At the DFT-HSE06 level, RaIrPtO6 (space group P312) shows a computed band gap of 0.99 eV.